DFT results

Mg2NOY6 [Fm-3m, No. 225] by r2SCAN → ⟨V_Bader⟩(Y) 22.4 Å^3, ⟨V_Bader⟩(Mg) 32.4 Å^3, ⟨V_Bader⟩(O) 14.1 Å^3, ⟨V_Bader⟩(N) 16.4 Å^3
HfReSi [P-62m] by r2SCAN → ⟨V_Bader⟩(Hf) 12.4 Å^3, ⟨V_Bader⟩(Re) 19.7 Å^3, ⟨V_Bader⟩(Si) 14.9 Å^3
Cl2NbSe2 [P-1, No. 2] by r²SCAN+rVV10 → ⟨V_Bader⟩(Nb) 12.6 Å^3, ⟨V_Bader⟩(Se) 26.7 Å^3, ⟨V_Bader⟩(Cl) 26.1 Å^3
AcFeO6Pb2 [R3, No. 146] by r²SCAN+U → ⟨V_Bader⟩(Pb) 18.0 Å^3, ⟨V_Bader⟩(Fe) 8.2 Å^3, ⟨V_Bader⟩(Ac) 22.0 Å^3, ⟨V_Bader⟩(O) 14.5 Å^3
ClH5Sr3 [Cmcm, No. 63] by r2SCAN → ⟨V_Bader⟩(Sr) 19.0 Å^3, ⟨V_Bader⟩(H) 12.6 Å^3, ⟨V_Bader⟩(Cl) 32.8 Å^3
Ba3Lu2O9Os [P-3m1, No. 164] by r2SCAN → ⟨V_Bader⟩(Ba) 22.8 Å^3, ⟨V_Bader⟩(Lu) 11.3 Å^3, ⟨V_Bader⟩(Os) 9.9 Å^3, ⟨V_Bader⟩(O) 13.5 Å^3
AsFe2GdN [Cmcm, No. 63] by r2SCAN → ⟨V_Bader⟩(Gd) 15.7 Å^3, ⟨V_Bader⟩(Fe) 11.6 Å^3, ⟨V_Bader⟩(As) 19.4 Å^3, ⟨V_Bader⟩(N) 13.1 Å^3
lithium zinc thiophosphate [I-4, No. 82] by r2SCAN → ⟨V_Bader⟩(Li) 3.7 Å^3, ⟨V_Bader⟩(Zn) 13.2 Å^3, ⟨V_Bader⟩(P) 10.4 Å^3, ⟨V_Bader⟩(S) 30.5 Å^3
potassium tetrafluoroaurate(III) [I4/mcm, No. 140] by r2SCAN → ⟨V_Bader⟩(K) 18.7 Å^3, ⟨V_Bader⟩(Au) 18.2 Å^3, ⟨V_Bader⟩(F) 15.7 Å^3
NiV2O6 [C2/c] by r²SCAN+U → ⟨V_Bader⟩(Ni) 8.9 Å^3, ⟨V_Bader⟩(V) 7.4 Å^3, ⟨V_Bader⟩(O) 15.5 Å^3
InNa3P2 [P2_1/c, No. 14] by r2SCAN → ⟨V_Bader⟩(Na) 10.0 Å^3, ⟨V_Bader⟩(In) 22.3 Å^3, ⟨V_Bader⟩(P) 39.7 Å^3
B2EuO6Zr [R-3, No. 148] by r2SCAN → ⟨V_Bader⟩(Eu) 18.6 Å^3, ⟨V_Bader⟩(Zr) 10.1 Å^3, ⟨V_Bader⟩(B) 1.6 Å^3, ⟨V_Bader⟩(O) 15.0 Å^3
Ni4Sn2YZn [R-3m, No. 166] by r2SCAN → ⟨V_Bader⟩(Y) 15.8 Å^3, ⟨V_Bader⟩(Ni) 15.1 Å^3, ⟨V_Bader⟩(Zn) 11.5 Å^3, ⟨V_Bader⟩(Sn) 19.6 Å^3
InTi2Zn [P4/mmm, No. 123] by r2SCAN → ⟨V_Bader⟩(Ti) 13.2 Å^3, ⟨V_Bader⟩(Zn) 19.1 Å^3, ⟨V_Bader⟩(In) 23.9 Å^3
La8PdRh2Ru [P2/m, No. 10] by r2SCAN → ⟨V_Bader⟩(La) 31.8 Å^3, ⟨V_Bader⟩(Ru) 35.5 Å^3, ⟨V_Bader⟩(Rh) 36.0 Å^3, ⟨V_Bader⟩(Pd) 37.5 Å^3
InPdPtY [P-6m2, No. 187] by r2SCAN → ⟨V_Bader⟩(Y) 15.0 Å^3, ⟨V_Bader⟩(Pd) 21.7 Å^3, ⟨V_Bader⟩(Pt) 24.7 Å^3, ⟨V_Bader⟩(In) 19.3 Å^3